With transition-state theory on optB88-vdW//r2SCAN+rVV10 (no better than guessing on published processes), we obtain for the initial uptake of tricarbonyl(trimethylenemethane)ruthenium after the inhibitor bis(dimethylamino)dimethylsilane (100 Pa; a layer with a one-molecule gap in each cell wherever it stays) on bare Ru(0001) compared with β-Si<sub>3</sub>N<sub>4</sub>(0001) terminated by 6.0 OH and 6.0 NH groups per nm² (partial pressure of the precursor: 10 Pa) (remark: r2SCAN+rVV10 missed its lab check on sticking probabilities; first steps on ideal surfaces, not a film's selectivity; the slab has a lower form; this approach missed its lab check on selectivity; uptake on Ru(0001) may be too high) a log10 of the uptake rate on Ru(0001) over that on hydroxylated Si<sub>3</sub>N<sub>4</sub> at 150 °C of 11.4 and a log10 of the uptake rate on Ru(0001) over that on hydroxylated Si<sub>3</sub>N<sub>4</sub> at 350 °C of 10.1.